Crystal	Space group	Case	Theory	Remark	Result
Cr3Ru7	C2/m	-	r²SCAN	-	density of states within about 0.2 eV of the Fermi level 1.115 states/eV per atom
La$_{2}$Ru$_{2}$CPb$_{2}$	C2/m, no. 12	P = 2 GPa	r²SCAN	-	density of states within about 0.2 eV of the Fermi level 0.515 states/eV per atom
Co3CuAl4	P3m1	-	r²SCAN+rVV10	-	volume 12.9 Å³ per atom
Mo$_{3}$Ru$_{2}$Cu$_{3}$	R32, no. 155	-	HSE	without LO-TO splitting	top optical phonon 305 cm⁻¹